Computed values

RPBE//rev-vdW-DF2 predicts that the reaction HF* → F* + H* on Mo/Si-terminated tetragonal MoSi2(110) (remark: not checked against measurements) has a reaction energy relative to isolated adsorbed species, without coadsorbate interactions of -0.81 eV.